DFT results

* hexagonal BN, B–Si defect pair (B_{N}–Si_{B}), experimental lattice parameters, q = 0, S = 1/2, approximately Cs symmetry: PBEsol on HSE06 geometries net spin magnetization summed over all B sites 0.64 electrons, net spin magnetization summed over all N sites 0.25 electrons, net spin magnetization summed over all Si sites 0.11 electrons